First-principles data

compound & symmetry & case & method & calculated smallest direct gap [eV] \\
\hline
ordered Hg0.4Mg0.6S0.8Se0.2 & R3m, No. 160 & - & WC & 0.704 \\
ordered ZrPtSn0.25Ge0.25Si0.5 & Pm, No. 6 & +1.2% axial strain in the [001] direction & PBE0-1/3 & 2.544 \\